DFT results

| Compound | Symmetry | System | Theory | Remark | Result |
|---|---|---|---|---|---|
| La2MnAgAs2O2 | P-4m2 | neutral Mn vacancy, Mn-rich | r²SCAN | - | formation energy without structural relaxation 2.44 eV; change in total magnetization -7 μ_B |
| La2Rh7 | R-3m | neutral La vacancy, site 6c at 0 0 0.35, La-rich | r²SCAN | - | formation energy without structural relaxation 4.90 eV; change in total magnetization 0.0 μ_B |
| orthorhombic palladium monosilicide | - | neutral vacancy on the Pd sublattice, under palladium-rich conditions | r²SCAN | - | formation energy without structural relaxation 2.63 eV; change in total magnetization 0.0 μ_B |
| BaAu3In3 | Pmmn | neutral In vacancy, site 4e at 0.25 0.06 0.61, In-rich | r²SCAN | - | formation energy without structural relaxation 1.58 eV |
| NbFeSb | F-43m | neutral Fe vacancy, Fe-rich | r²SCAN | - | formation energy without structural relaxation 2.52 eV |
| Ni₂₁Ge₂B₆ | Fm-3m | neutral vacancy on the B sublattice, under boron-rich conditions | r²SCAN | - | formation energy without structural relaxation 1.92 eV; change in total magnetization 0.8 μ_B |
| PdIn | Pm-3m | neutral In vacancy, In-rich | r²SCAN | ends as Pd on In's site beside a vacancy of Pd | formation energy without structural relaxation 1.70 eV; change in total magnetization 0.0 μ_B |
| Gd₇RuI₁₂ | R-3 | neutral vacancy on the I sublattice, 18f (0.05, 0.19, 0.84), under iodine-rich growth conditions | r2SCAN+rVV10 | - | formation energy without structural relaxation 3.44 eV; change in total magnetization 1 μ_B |
| Y2Ir3Ge5 | Ibam | neutral Ir vacancy, site 4a at 0 0 0.25, Ir-rich | r²SCAN | - | formation energy without structural relaxation 1.81 eV; change in total magnetization 0.0 μ_B |
| Ti₂AlN MAX phase | - | neutral vacancy on the N sublattice, under nitrogen-rich conditions | r²SCAN | - | formation energy without structural relaxation 5.17 eV; change in total magnetization 0.0 μ_B |
| Y₃Ag₃Ga₈ | Immm | neutral vacancy on the Ga sublattice, 8l Wyckoff site, x = 0, y = 0.28, z = 0.14, gallium-rich | r²SCAN | - | formation energy without structural relaxation 1.13 eV; change in total magnetization 0.0 μ_B |
| Ca₄IrO₆ | R-3c | neutral vacancy on the O sublattice, under oxygen-rich conditions | r²SCAN | - | formation energy without structural relaxation 4.82 eV; change in total magnetization 0.0 μ_B |
| rhombohedral diantimony triselenide | - | neutral vacancy on the Se sublattice, 6c site (0, 0, 0.22), under Se-rich conditions | r2SCAN+rVV10 | - | formation energy without structural relaxation 1.77 eV; change in total magnetization 0.0 μ_B |
| Pt3In7 | Im-3m | neutral Pt vacancy, Pt-rich | r²SCAN | - | formation energy without structural relaxation 2.25 eV; change in total magnetization 0.0 μ_B |
| BaMg₂Ge₂ | I4/mmm | neutral vacancy on the Mg sublattice, under magnesium-rich conditions | r²SCAN | - | formation energy without structural relaxation 1.54 eV |
| Sm₃Si₂O₆Cl₅ | C2/m | neutral vacancy on the Sm sublattice, 8j site at (0.17, 0.25, 0.67), Sm-rich conditions | r²SCAN | - | formation energy without structural relaxation 15.93 eV; net magnetic moment change without the 4f contribution 1 μ_B |